Calculated properties

r2SCAN+SOC predicts that triclinic C₁₃H₁₄ClN₅ (P1̄, No. 2) has a spin splitting of the valence band of 0.00 meV, a valence-band linear Rashba/Dresselhaus spin-splitting coefficient of 0.00 eV Å, a spin-orbit-induced spin splitting in the conduction band of 0.00 meV and a spin-splitting strength α in the conduction band of 0.00 eV Å. r2SCAN+U+rVV10 gives triclinic FeVO₄ (P1̄, No. 2) a 3d-projected electron count per Fe site in the occupied bands of 5.6, an iron 3d band centre (filled states only, valence band top at zero) of -5.68 eV, a 3d-projected electron count per V site in the occupied bands of 2.9, a vanadium 3d band centre (filled states only, valence band top at zero) of -3.26 eV, a 2p-projected electron count per O site in the occupied bands of 4.9 and an oxygen 2p band centre (filled states only, valence band top at zero) of -2.48 eV. r²SCAN predicts that orthorhombic ZnTeO₄ (Pnc2, No. 30) has a closest Te–O contact distance of 1.86 Å and a closest Zn–O contact distance of 2.04 Å. r²SCAN predicts that tetragonal Mg₂Ag₂Bi (P4/mbm, No. 127) has an ε″ (interband, 3 eV) of 7.9 and an ε″ (interband, 5 eV) of 2.8.